Computed values

| Compound | Space group | System | Functional | Remark | Result | lab value |
|---|---|---|---|---|---|---|
| alpha-quartz silica | P3221, #154 | - | r2SCAN meta-GGA | - | ε_s 4.5 | static permittivity 4.49 (quartz, 293 K) |
| Gd3Cu2ZnSb4 | I-42d, #122 | - | r2SCAN meta-GGA | - | incompressibility 75 GPa | - |
| Ga2SnO4 | Ama2, #40 | chlorine interstitial | the study of a defect (r²SCAN, against HSE06's band edges) | - | E_form (mid-gap Fermi level, growth conditions favoring the defect) 1.19 eV; interstitial E_f at E_F = E_g/2 (elemental chemical potential) -0.53 eV | - |
| CuPtPSe2 | Cmc21, #36 | - | HSE06 hybrid DFT | - | calculated E_g 0.14 eV | - |
| Mg4Te3S | Pmm2, #25 | - | r²SCAN, of the electrons alone, at long wavelengths | - | refractive index (RI) 2.187; optical anisotropy Δn 0.003 | - |
| ZnBe2Te3 | Cc, #9 | - | HSE06 hybrid DFT | - | calculated smallest direct gap 3.11 eV | - |
| B6As (boron subarsenide) | R-3m, #166 | - | r2SCAN meta-GGA | - | formation enthalpy -0.21 eV atom⁻¹ | - |
| Zr2Si (dizirconium silicide) | I4/mcm, #140 | - | the RPA on formation and cohesion (on r²SCAN's orbitals) | from hcp Zr | random-phase-approximation (RPA) formation energy -0.80 eV atom⁻¹ | formation enthalpy -208.5 kJ/mol (tetragonal) |
| Nb2O3 (niobium(III) oxide) | P6322, #182 | - | r2SCAN meta-GGA | - | maximum atomic magnetic moment μ_max 1.00 μB; J_s 0.00 T; energy of the lowest non-ferromagnetic order relative to the ferromagnetic state -1.3 meV per magnetic atom | - |
| L10 PdZn | P4/mmm | (110) surface | r²SCAN+rVV10 | - | surface energy per unit area 1.81 J m-2 | - |
| TlSn2Te3 | Immm, #71 | - | r2SCAN meta-GGA | - | formation enthalpy -0.27 eV atom⁻¹ | - |
| Ru2CrSi | Fm-3m, #225 | - | r2SCAN meta-GGA | - | calculated E_g 0.32 eV | - |
| BiScS2 | C2/c | (30-1) surface | r²SCAN+rVV10 | - | surface energy per unit area 0.57 J m-2 | - |
| Cd5TeSe4 | I-4, #82 | (130) slab | r²SCAN+rVV10 | - | surface energy per unit area 0.56 J m-2 | - |
| Ca4Ir8P7 | P21/m, #11 | - | r2SCAN meta-GGA | - | mass density 9.94 g/cm3; signed distance to the hull of all other phases (positive above) -14 meV per atom; E_coh per atom 5.69 eV atom⁻¹; density of states at the Fermi energy 0.40 per eV per atom | - |
| MoPt | Pmma | (001) surface | RPBE | - | energy of hydrogen adsorption with the revised Perdew–Burke–Ernzerhof (RPBE) functional -0.34 eV; energy of sulfur adsorption with the revised Perdew–Burke–Ernzerhof (RPBE) functional -2.075 eV; DFT-RPBE ΔΔE_ads(H − S) 1.73 eV | - |
| K3GdI3Cl3 | R3, #146 | - | HSE06 hybrid DFT | - | calculated E_g 4.69 eV | - |
| CaCuSF | P4/nmm, #129 | - | HSE06 hybrid DFT | - | calculated E_g 2.91 eV | - |
| AgHg2GaSe4 | I-42m, #121 | - | r2SCAN meta-GGA | - | formation enthalpy -0.39 eV atom⁻¹ | - |
| chalcopyrite magnesium silicon phosphide | - | - | a fit to the RPA's screening (on r²SCAN's bands) | - | screening wave vector 1.20 Å⁻¹ | - |
| Ta3MnFe8 | P3m1, #156 | (01-11) slab | r2SCAN meta-GGA | - | surface energy per unit area 2.81 J m-2 | - |
| Ho8Cr7O28(SO4) | I222, #23 | - | r²SCAN+U | 4f levels left out | calculated E_g 0.34 eV | - |
| BaPbTi2O6 | I4mm, #107 | - | r2SCAN meta-GGA | - | incompressibility 88 GPa | - |
| La2Rh2Cd | P4/mbm, #127 | - | r2SCAN meta-GGA | - | incompressibility 81 GPa | - |